## amorphous SiO2 (4.1 OH per nm²) after chemisorption of CoCp2 as O-Co(C5H5)* at O-H* sites with release of CpH, reaction Co(C5H5)* + H2 → CoH* + CpH, A = 1.45 nm², P = 10 Pa
transition-state theory on r2SCAN+rVV10 results
remark: not checked against measurements; a spin crossing wasn't calculated; one patch of a glass that a learned potential made; the precursor's own reaction is doubtful; the slab has a lower form
Arrhenius activation energy Ea with the adsorbed state as initial state, T = 250 °C: 0.74 eV
log10 of the first-order pre-exponential factor for reaction of the adsorbed species in s⁻¹ at 250 °C: 12.1
log10 of the first-order rate constant for reaction of the adsorbed species, in s⁻¹, at 250 °C: 5.0
decadic logarithm of the reverse reaction rate constant, k in s⁻¹, at 250 °C: 11.8
log10 of the forward turnover frequency in s⁻¹ at 250 °C, neglecting the reverse reaction: -1.7

## clean (110) facet of W, reaction MoCl5 → MoCl5* (between the inhibitors) at a full inhibitor layer of 1-octanethiol (bound by OctSH → C8H17S* + ½ H2; 6.1 per nm²), less one molecule per cell,, A = 1.48 nm², P = 10 Pa
transition-state theory on rev-vdW-DF2//r2SCAN+rVV10 results
remark: not checked against measurements; from a constrained structure, not a true saddle; the adsorbed precursor is ionized, so this holds only at about one per cell; the inhibitors move aside, over an unknown barrier; the top may be a constrained point on the way into the layer; with estimated vibrations
log10(net TOF / s⁻¹) at 250 °C, without competing reactions: -0.7
log10(net TOF / s⁻¹) at 400 °C, without competing reactions: -0.7
log10(net TOF / s⁻¹) at 550 °C, without competing reactions: -0.7

## clean (0001) facet of Ru, (2,4-dimethylpentadienyl)(ethylcyclopentadienyl)ruthenium adsorbed on a full inhibitor layer of ethanol (bound by EtOH → C2H5O* + ½ H2; 5.7 per nm²), less one molecule per cell,, surface cell area 1.57 nm²
transition-state theory on optB88-vdW//r2SCAN+rVV10 results
remark: not checked against measurements; with estimated vibrations
log10 k_des (k_des in s⁻¹) for desorption of the intact molecule at 150 °C: 10.9
log10 k_des (k_des in s⁻¹) for desorption of the intact molecule at 250 °C: 12.5

## amorphous HfO2 with 6.7 OH per 100 Å² of surface, (cyclopentadienyl)tris(dimethylamido)hafnium adsorbed on a full inhibitor layer of benzotriazole (bound by benzotriazole + OH* → C6H4N3* + H2O; 4.2 per nm²), surface cell area 1.19 nm²
rev-vdW-DF2//r2SCAN+rVV10 results
remark: not checked against measurements; one patch of a glass that a learned potential made
molecular adsorption energy (negative if bound): -0.83 eV

## bare TiN(100), reaction C6H4N3* + H2 → benzotriazole + H* at a full inhibitor layer of benzotriazole (bound by benzotriazole → C6H4N3* + ½ H2; 5.0 per nm²), 1.78 nm² cell
RPBE//r2SCAN+rVV10 results
remark: r2SCAN+rVV10 missed its lab check on layers' densities and losses
activation energy Ea referenced to the adsorbed state: 0.42 eV
TS energy relative to separated reactants: 0.65 eV
energy change of reaction from isolated reactants to adsorbed products: 0.28 eV
ΔEr for non-interacting reactants going to non-interacting products: -1.36 eV
desorption energy E_des of the gas-phase product: -1.64 eV

## bare Cu(111), reaction Ru(tmm)(CO)3 → Ru(tmm)(CO)2* + CO* (Ru(tmm)(CO)3 = tricarbonyl(trimethylenemethane)ruthenium) at a full inhibitor layer of 1-hexene (bound by BuCHCH2 → C6H11* + ½ H2; 2.7 per nm²), less one molecule per cell,, 1.48 nm² cell, gas at 10 Pa
transition-state theory on r2SCAN+rVV10 results
remark: not checked against measurements; an unconfirmed saddle; the inhibitors move aside, over an unknown barrier; the product can fall back, so it assumes a further step that takes 1 s; with estimated vibrations
log10(net TOF / s⁻¹) at 150 °C, without competing reactions: 4.2
log10(net TOF / s⁻¹) at 250 °C, without competing reactions: 2.3
log10(net TOF / s⁻¹) at 350 °C, without competing reactions: -0.2